Computed values

According to r²SCAN+rVV10, a full inhibitor layer of isopropanol (bound by iPrOH → C3H7O* + ½ H2) on bare Ru(0001) surface (1.57 nm² cell, 3.8 molecules per nm²) has a work function Φ of 3.11 eV.
At the PBEsol on rescaled r²SCAN geometries level, a freestanding (110) thin film (t = 0.67 nm) of cubic Mo (molybdenum) in No. 229 (3 atomic layers, with 7.1 N atoms/nm² adsorbed in an ordered layer on the top face) (remark: this method missed its lab check on elements' work functions) shows an average work function of the top and bottom surfaces of 5.11 eV.
According to r²SCAN+rVV10, an inhibitor layer of 1,3-dimethylimidazol-2-ylidene (bound by IMe → C5H7N2* + ½ H2) on bare Cu(111) surface (1.48 nm² cell, 0.7 molecules per nm²) has a work function Φ of 3.83 eV.
According to RPBE//r²SCAN+rVV10, S adsorbed on clean Ir(111), coverage 3.9 nm⁻² (0.76 nm² cell) (remark: r2SCAN+rVV10 missed its lab check on level shifts) has a work function Φ of 4.96 eV and a ΔΦ relative to the unmodified surface of -0.40 eV.